DFT results

a-SiO2 with an OH site density of 4.1 sites/nm², reaction O-H* + Ru(cymene)(chd) → O-Ru(cymene)(chd·H)* (Ru(cymene)(chd) = (1,3-cyclohexadiene)(p-cymene)ruthenium) at a full inhibitor layer of (dimethylamino)trimethylsilane (bound by SiMe3(NMe2) + H* → SiC3H9* + C2H7N; 2.8 per nm²), less one molecule per cell,, supercell area of 1.45 nm² by rev-vdW-DF2//r2SCAN+rVV10 (remark: not checked against measurements; an unconfirmed saddle; one patch of a glass that a learned potential made; the slab has a lower form) -> ΔE‡ relative to the separated reactants 0.53 eV, surface reaction barrier starting from the adsorbed state 1.31 eV, ΔE‡ shift of the TS level by the inhibitor (inhibited − uninhibited, best site on each) 1.00 eV
the gas-phase dissociation Hf(OH)3⁺ → Hf(OH)2 + OH⁺ by ωB97M-V//ωB97X-D3(BJ) (remark: not checked against measurements) -> dissociation energy at 0 K 11.94 eV